Calculations on an In atom (bonded to 6 O at 2.10 to 2.26 Å) in a-InGaZnO4 cooled at a rate of 3 × 10¹² K/s (defect-free, quenched sample 7) with LAK on r2SCAN geometries (remark: such values missed their lab check, which had only other elements; a learned potential made the glass) yield a quadrupole coupling C_Q of ¹¹⁵In of 187 MHz.